Simulation summary

At the rev-vdW-DF2 level, the reaction SiF2I* → SiFI* + F* on Si-terminated HfSi(210) (axes b < c < a) (remark: not checked against measurements) shows a ΔE of reaction with adsorbates at infinite separation of 0.04 eV.